Relaxed structures from a DFT study of Be on B's site next to C on B's site in BN (P63/mmc); at the measured lattice

They can include metastable forms, forms that only their symmetry keeps from distorting, and reference structures, such as a clean host or a free molecule. Many lattices were held, and may come from another functional. Learned potentials proposed many of the starting structures, and made any amorphous part.

A supercell with the defect (82 B, 1 Be, 1 C and 84 N atoms, charge -1, net moment 1 μB), relaxed in HSE06:
168
Lattice="-8.764 6.5056 -6.661 -8.764 6.5056 6.661 8.764 6.5056 -6.661" pbc="T T T"
N -0.014 11.599 -11.658
N -1.216 13.732 -11.66
C -1.231 12.327 -11.65
B -3.756 9.401 -8.353
B -1.253 9.401 -8.351
B -2.505 11.569 -8.356
B -6.259 9.401 -8.337
B 1.25 9.401 -8.334
B 3.755 9.4 -8.324
N -5.009 10.123 -8.339
N -2.505 10.123 -8.35
N -0.001 10.124 -8.337
N 2.503 10.124 -8.328
B -5.008 11.569 -8.343
B -0.002 11.569 -8.343
N -6.261 12.292 -8.334
N -3.757 12.292 -8.339
N -1.253 12.292 -8.341
B -6.262 13.738 -8.331
B -3.757 13.736 -8.339
B -1.253 13.736 -8.34
N -5.01 14.46 -8.33
N -2.505 14.46 -8.336
B -5.01 15.906 -8.329
N -6.261 16.629 -8.325
N -6.251 5.061 -4.997
N -3.741 5.058 -4.994
N -1.236 5.057 -4.993
N 1.271 5.058 -4.994
N 3.788 5.061 -4.995
N 6.328 5.189 -4.991
B -7.513 5.786 -4.998
B -4.998 5.78 -4.996
B -2.488 5.779 -4.993
B 0.022 5.778 -4.993
B 2.542 5.776 -4.995
B 5.061 5.811 -4.995
N -7.488 7.234 -4.998
N -4.988 7.226 -4.995
N -2.486 7.225 -4.993
N 0.017 7.224 -4.993
N 2.522 7.23 -4.996
N 5.019 7.265 -4.998
B -6.24 7.948 -4.996
B -3.738 7.947 -4.994
B -1.234 7.946 -4.992
B 1.273 7.944 -4.994
B -8.741 7.955 -4.999
B 3.774 7.963 -4.998
B 6.285 7.954 -5
N -8.744 9.4 -5
N -6.236 9.394 -4.997
N -3.737 9.393 -4.994
N -1.236 9.391 -4.992
N 1.265 9.392 -4.994
N 3.77 9.408 -4.998
B -9.994 10.128 -5.001
B -7.489 10.115 -4.999
B -4.988 10.116 -4.995
B -2.486 10.114 -4.992
B 0.015 10.113 -4.993
B 2.516 10.118 -4.996
N -9.993 11.567 -5
N -7.483 11.556 -4.998
N -4.985 11.562 -4.995
N -2.487 11.559 -4.992
N 0.011 11.558 -4.993
B -8.734 12.282 -5
B -6.237 12.286 -4.997
B -3.736 12.284 -4.993
B -1.238 12.282 -4.992
N -8.721 13.712 -5
N -6.232 13.732 -4.997
N -3.735 13.729 -4.993
N -1.24 13.728 -4.992
B -9.972 14.454 -4.999
B -7.486 14.461 -4.999
B -4.985 14.455 -4.995
B -2.488 14.453 -4.992
N -9.912 15.856 -4.998
N -7.467 15.912 -4.999
N -4.98 15.901 -4.995
B -8.742 16.623 -4.998
B -6.232 16.626 -4.997
B -2.505 2.894 -1.66
B 0 2.894 -1.665
N -3.757 3.617 -1.663
N -1.253 3.617 -1.665
N 1.251 3.617 -1.67
B -6.261 5.064 -1.668
B -3.756 5.063 -1.662
B -1.253 5.063 -1.664
B 1.252 5.064 -1.671
N -7.512 5.786 -1.671
N -5.008 5.786 -1.664
N -2.505 5.786 -1.664
N -0.001 5.786 -1.667
B -7.512 7.232 -1.667
B -5.007 7.233 -1.657
B -2.505 7.233 -1.654
B -0.002 7.233 -1.661
N -8.764 7.954 -1.67
N -6.26 7.955 -1.66
N -3.756 7.955 -1.656
N -1.253 7.954 -1.659
N 1.251 7.955 -1.665
B -11.269 9.399 -1.672
B -8.764 9.4 -1.667
B -6.259 9.401 -1.655
B 1.25 9.401 -1.659
N -12.521 10.123 -1.669
N -10.017 10.123 -1.667
N -7.512 10.123 -1.661
N -5.009 10.124 -1.653
N -0.001 10.124 -1.656
B -15.025 11.569 -1.664
B -12.521 11.569 -1.67
B -10.017 11.569 -1.668
B -7.512 11.569 -1.661
N -13.772 12.292 -1.668
N -11.269 12.291 -1.668
N -8.765 12.291 -1.665
N -6.261 12.292 -1.659
N -3.757 12.292 -1.653
B -13.771 13.738 -1.674
B -11.269 13.739 -1.677
B -8.766 13.738 -1.67
B -6.262 13.738 -1.661
B -3.757 13.737 -1.653
B -1.253 13.736 -1.651
N -15.024 14.46 -1.671
N -12.52 14.46 -1.675
N -10.017 14.46 -1.672
N -7.513 14.461 -1.667
N -5.009 14.461 -1.662
N -2.505 14.46 -1.656
B -3.756 9.401 -1.639
B -1.253 9.401 -1.641
N -2.505 10.123 -1.642
B -5.008 11.569 -1.649
B -2.505 11.569 -1.635
B -0.002 11.569 -1.649
N -1.253 12.292 -1.649
N -2.476 2.895 1.66
B -3.735 3.617 1.662
N -6.255 5.052 1.665
N -3.739 5.058 1.662
B -7.503 5.777 1.667
B -5 5.773 1.663
B -2.485 5.794 1.661
N -7.51 7.22 1.667
N -5.014 7.204 1.664
N -2.486 7.227 1.661
B -8.755 7.947 1.668
B -6.255 7.945 1.665
B -3.763 7.949 1.663
N -11.252 9.393 1.668
N -8.761 9.392 1.668
N -6.278 9.39 1.666
N -3.823 9.353 1.665
B -12.5 10.118 1.667
B -10.004 10.117 1.669
B -7.508 10.116 1.667
B -5.009 10.102 1.665
Be -2.482 10.13 1.666
N -7.512 5.787 5
B -7.512 7.232 4.997
N -8.764 7.954 5
